KYCdSeS2 (space group R3m) | r2SCAN+rVV10 | formation energy: -1.69 eV per atom
Hf2N5ScSrY (space group No. 160) | r²SCAN | rigidity modulus: 137 GPa | E: 332 GPa
Cu$_{4}$InGa$_{11}$As$_{8}$S$_{8}$ (space group P$\bar{4}$m2, no. 115) | HSE06 with spin-orbit coupling | difference between the direct and fundamental band gaps (HSE06+SOC): 0.00 eV | E$_{g}$(HSE06) − E$_{g}$(HSE06+SOC): 0.05 eV
K$_{8}$Tl$_{3}$Ta$_{2}$O$_{6}$F$_{9}$ (space group I4mm, no. 107) | r2SCAN with spin-orbit coupling | spin splitting at the bottom of the conduction band with the r2SCAN meta-GGA: 0.000 meV | coefficient of the k-linear term in the conduction-band-edge spin splitting calculated with r2SCAN: 0.00 eV Å | Rashba contribution to the spin texture at the conduction band edge (r2SCAN): 0.00 % | valley splitting energy at the top of the valence band with the r2SCAN meta-GGA: 0.000 meV
Cs$_{2}$LuF$_{5}$ (space group Cmcm, no. 63) | HSE06 | calculated band gap: 7.65 eV
NaSr$_{2}$Co$_{8}$Be$_{6}$Si$_{2}$ (space group P4/mmm, no. 123) | r²SCAN | bulk modulus: 45 GPa
Ir$_{2}$Ga$_{2}$Sn (space group P$\bar{4}$c2, no. 116) | r²SCAN | net magnetization: 0.00 μ_B/atom
Zr$_{5}$Nb$_{3}$N$_{8}$ (space group Im$\bar{3}$m, no. 229) | r²SCAN | rigidity modulus: 144 GPa | E: 370 GPa
Y$_{2}$ThO$_{4}$ClF(0001) surface (space group P$\bar{3}$m1, no. 164) | r²SCAN | surface energy: 0.05 J/m²
RbBa$_{2}$Sr$_{2}$Ca$_{2}$H$_{5}$S$_{4}$ (space group Ccce, no. 68), site: Sr | r2SCAN+U ΔSCF, scaled to measurement | estimated position of the lowest-energy 4f–5d absorption of trivalent cerium: 2.97 eV
SrMg$_{2}$P$_{2}$ (space group P$\bar{3}$m1, no. 164) | r2SCANh | calculated band gap: 2.27 eV
MgSi2B12 (space group Aem2) | r²SCAN | calculated band gap: 2.04 eV
K5Zr8W44Bi8 (space group P4/mmm) | r2SCAN+rVV10 | theoretical density: 11.91 g/cm3 | E$_{coh}$: 6.85 eV per atom | DOS at E$_{F}$: 0.38 per eV per atom
EuIn30SnAs32 (space group P-43m) | r2SCAN+rVV10 | theoretical density: 5.57 g/cm3 | E$_{hull}$ (compound itself excluded from the hull): 29 meV per atom | E$_{coh}$: 3.22 eV per atom | DOS at E$_{F}$: 0.06 per eV per atom
Ti$_{2}$TaV$_{3}$C$_{4}$ (space group R$\bar{3}$m, no. 166) | r²SCAN | bulk modulus: 242 GPa
Ti$_{2}$Ru$_{4}$SnSi(103) surface (space group I4$_{1}$/amd, no. 141) | r2SCAN+rVV10 | surface energy: 2.86 J/m²